{"compound": "tetragonal SnCuRh₂", "space_group": "P4/mmm", "method": "r2SCAN", "ε′(633 nm)": 1.0, "imaginary part of the relative permittivity at 633 nm": 20}
{"compound": "Ru4Ir5", "space_group": "I4/mmm", "method": "r2SCAN", "ε′(633 nm)": -25, "imaginary part of the relative permittivity at 633 nm": 43}
{"compound": "orthorhombic AlRuTh", "space_group": "Pnma", "method": "r2SCAN", "ε′(633 nm)": 1.3, "imaginary part of the relative permittivity at 633 nm": 27}
{"compound": "monoclinic Sn₂Mg₃Ca", "space_group": "C2/m", "method": "r2SCAN", "ε′(633 nm)": 11, "imaginary part of the relative permittivity at 633 nm": 28}